Compound & Symmetry & System & Functional & Result \\
\hline
TaMoC$_2$ & P$\bar{6}$m2 & 2 + 2 superlattice & DFT (r2SCAN) & density of states within about 0.4 eV of the Fermi energy 0.460 states/eV per atom \\
VMoNi$_4$ & Pmmm & 1 + 1 superlattice & HSE12s & density of states within about 0.4 eV of the Fermi energy 0.518 states/eV per atom \\
Sc$_2$Zr$_3$Ti$_3$P$_4$ & Pmm2 & 1 + 1 superlattice & DFT (LDA) & density of states within about 0.4 eV of the Fermi energy 0.716 states/eV per atom \\
TaPtSe4 & P-3m1 & 2 + 2 superlattice & r2SCAN+D3(BJ) & V/N 22.2 Å³ per atom \\